{"compound": "fluorinated Al2O3(1-102) (α phase) with 8.2 terminal and 8.2 bridging F atoms/nm²", "system": "recoil ejection of AlF3 from the surface, AlF3 (bridging ligands included) given a 9.952 eV kick normal to and out of the surface, 3 Al-O and 4 F-Al bonds to the surface, Al lying 1.57 Å below the top atom, 1.22 nm² lateral cell, 0 K, one MD run", "method": "r²SCAN molecular dynamics", "remark": "may be off, as the trajectory didn't conserve energy well", "force on the AlF3 group directed back towards the surface at 159.21 fs [eV/Å]": 0.52, "force on the AlF3 group directed back towards the surface at 201.02 fs [eV/Å]": 0.27, "force on the AlF3 group directed back towards the surface at 248.85 fs [eV/Å]": 0.16}